First-principles data

[LDA on rescaled PBEsol geometries] Mo (Im-3m), step along [01-1] (that of faces tilted towards (111)) on the (211) surface, unreconstructed, one layer high, from the vicinal (855) surface with terraces 11.7 Å wide (remark: the same calculation in r2SCAN+rVV10 missed its lab check; depends on the convention for the terraces' area, here their perpendicular projection): step energy per repeat unit along the edge = 351 meV, step formation energy β per unit length = 79.7 meV/Å
[RPBE on rescaled PBEsol geometries] CoSi2, B step edge (close-packed, triangular microfacet) on the (111) face, CaF₂ structure, non-reconstructed, from vicinal (110) with monolayer steps separated by 4.3 Å terraces, complete Si–Co–Si sandwich on top, step-edge termination with the third lowest PBEsol energy midway between the Si-rich and Co-rich limits, fewest neighbors on Co (4), 1 fewer Si per edge repeat than bulk and terraces account for (remark: the same calculation in r2SCAN+rVV10 missed its lab check): step formation energy per period at chemical potentials midway between the elemental limits = 1307 meV, step line energy at the midpoint of the chemical potential range bounded by the pure elements = 343.2 meV/Å, cobalt-rich step-edge formation energy per repeat (μ_Co at its pure-element value) = 989 meV, silicon-rich step-edge formation energy per repeat (μ_Si at its pure-element value) = 1625 meV